compound	space group	functional	calculated band gap [eV]
AgAlCo₂	P4/mmm	DFT-HSE06	0.00